## Hf4Ti3N7 (R3m)
MACE-MPA-0 (machine-learned potential) results
C44: 155.7 GPa
Poisson's ratio (Voigt–Reuss–Hill average): 0.274

## IrPd2Te6 (P-31m)
MACE-MPA-0 (machine-learned potential) results
C44: 14.04 GPa
Poisson's ratio (Voigt–Reuss–Hill average): 0.320
v_L (polycrystal): 2.875 km s⁻¹
polycrystalline transverse sound velocity: 1.481 km s⁻¹
θ_D^el: 167.1 K